DFT results

- IrCuZnGa, (100) film, about 10 Å thick, with Au for the outermost Cu: r²SCAN (remark: doubtful) near-Fermi-level density of states (DOS, window half-width ≈ 0.2 eV) 0.371 states/eV per atom
- chalcopyrite SnZnAs2, Pb dopant on a Sn site, on 1 of 8 sublattice sites: r²SCAN substitutional energy 0.57 eV
- MnYCsBr6 in P312, trigonal: r²SCAN+rVV10 (remark: doubtful) directional harmonic mean hole mass ⟨1/mh*⟩⁻¹ 3.908 m0
- Co4ScSb2 in P42/mnm, tetragonal, (100) surface, 7.3-Å-thick slab: MACE-MPA-0 (machine-learned potential) E_surf 1.15 J/m^2
- PdZrSc2 in P4/mmm, tetragonal, neutral vacancy on the Sc sublattice, pure-element reservoirs, 32-atom supercell: r²SCAN defect formation energy 2.39 eV
- ordered Ge0.6875Si0.3125 in P1, triclinic, As dopant on a Ge site (site 1 of 11), on 1 of 44 sublattice sites: DFT-LDA (remark: doubtful: it includes the strain energy of another functional's geometry) substitutional energy 0.49 eV
- ordered In0.5Ga0.5P0.5As0.5 in Pmm2, orthorhombic, N dopant on a P site (next to 2 Ga and 2 In), on 1 of 8 sublattice sites: DFT-LDA calculated electronic gap between occupied and empty levels 0.016 eV
- ordered Si0.5Sn0.5 in Pmna, orthorhombic: MS-B86bl near-Fermi-level density of states (DOS, window half-width ≈ 0.4 eV) 0.114 states/eV per atom
- CdBa in Pmma, orthorhombic: PET-OMat-S (machine-learned potential) V/N 39.0 Å³ per atom
- UGeTe in I4/mmm, tetragonal, (100) surface, 6.1-Å-thick slab: DFT-LDA near-Fermi-level density of states (DOS, window half-width ≈ 0.2 eV) 3.006 states/eV per atom, spin polarisation of the electronic states near the Fermi level 84.40 %, maximum spin magnetic moment on a single atom 2.035 μ_B
- BiMnCuSe3 in P21/m, monoclinic, (001) surface, 16.5-Å-thick slab: r²SCAN (remark: not the ground state) ionization potential (IP) 5.25 eV
- Al8PAs3Sb4 in Pm, Sn substituting for Al (site 7 of 8), 1 in 16: HSE calculated width of the largest electronic gap close to EF 0.400 eV, calculated electronic gap between occupied and empty levels 0.000 eV